First-principles data

rhombohedral ThOsH6 (R-3m, no. 166) (+3% equibiaxial strain in (10-10), other strain components zero) was studied in r²SCAN, where its energy relative to the unstrained cell equals 11.52 meV/atom and its mean in-plane stress, positive in tension equals 6.657 GPa. Within LDA, In5GaSe3S3 (P3m1) (+2.25% biaxial strain in the (0001) plane, other dimensions held) is found to have an energy relative to the unstrained cell of 8.505 meV/atom and a mean in-plane stress, positive in tension of 2.221 GPa. Within rigid-ion Morse (force field), rock-salt strontia (+2.4% equibiaxial strain in (110), other strain components zero) is found to have an energy relative to the unstrained cell of 10.14 meV/atom and a mean in-plane stress, positive in tension of 3.746 GPa. Within PBEsol, orthorhombic Ga5AlN6 (Cmmm, no. 65) (biaxial ε∥ = +2%, (001) plane) is found to have an energy relative to the unstrained cell of 7.997 meV/atom and a mean in-plane stress, positive in tension of 6.635 GPa. Within MACE-MPA-0 (machine-learned potential), Sr2TiNbO6 (I4/m) (+3% uniaxial strain along [110]) is found to have an energy relative to the unstrained cell of 7.972 meV/atom and a uniaxial stress, positive in tension of 6.366 GPa. Within PET-MAD-S 1.6+D3(BJ) (machine-learned potential), alpha-PbO2-type GeO2 (Pbcn) (+0.75% biaxial strain in the (001) plane) is found to have an energy relative to the unstrained cell of 1.431 meV/atom and a mean in-plane stress, positive in tension of 3.355 GPa. hexagonal MoN (molybdenum mononitride) (P63/mmc, no. 194) (+0.5% [0001] uniaxial strain) was studied in MACE-MPA-0 (machine-learned potential), where its energy relative to the unstrained cell equals 0.570 meV/atom and its uniaxial stress, positive in tension equals 3.660 GPa. LT-TiPtGe (+1% [001] uniaxial strain) was studied in PET-OMat-S (machine-learned potential), where its energy relative to the unstrained cell equals 0.534 meV/atom and its uniaxial stress, positive in tension equals 0.987 GPa. Within r2SCAN+rVV10, alpha-PbO (P4/nmm) (+1.5% biaxial strain in the (110) plane) is found to have an energy relative to the unstrained cell of 2.609 meV/atom and a mean in-plane stress, positive in tension of 1.361 GPa. tetragonal Sr2OPo (P4/nmm, no. 129) ([001]–[110] shear strain: +4.5%) was studied in mBEEF, where its energy relative to the unstrained cell equals 2.656 meV/atom and its shear stress equals 0.662 GPa. Within PET-OMat-S (machine-learned potential), monoclinic Ba4PI4Br (C2/m, no. 12) (biaxial ε∥ = +0.8%, (100) plane) is found to have an energy relative to the unstrained cell of 0.581 meV/atom and a mean in-plane stress, positive in tension of 0.236 GPa. hexagonal Zn4InGaO7 (P63/mmc, no. 194) (biaxial ε∥ = -3.6%, (11-20) plane) was studied in SevenNet-0 (machine-learned potential), where its energy relative to the unstrained cell equals 18.89 meV/atom and its mean in-plane stress, positive in tension equals -6.520 GPa. Within PBEsol, tetragonal PbSn4SeTe4 (I4mm, no. 107) (biaxial ε∥ = +3%, (100) plane) is found to have an energy relative to the unstrained cell of 11.69 meV/atom and a mean in-plane stress, positive in tension of 1.791 GPa. rhombohedral aluminium carbide (-4.5% [1-100] uniaxial strain, lateral dimensions fixed) was studied in PBEsol, where its energy relative to the unstrained cell equals 26.14 meV/atom and its uniaxial stress, positive in tension equals -16.57 GPa. Within PET-OMat-S (machine-learned potential), L10 iron platinum (P4/mmm, no. 123) (+3% [100] uniaxial strain) is found to have an energy relative to the unstrained cell of 8.543 meV/atom and a uniaxial stress, positive in tension of 6.306 GPa. Ruddlesden-Popper barium orthostannate (I4/mmm, no. 139) (-1% [001] uniaxial strain) was studied in PET-OMAD-S (machine-learned potential), where its energy relative to the unstrained cell equals 0.848 meV/atom and its uniaxial stress, positive in tension equals -1.639 GPa.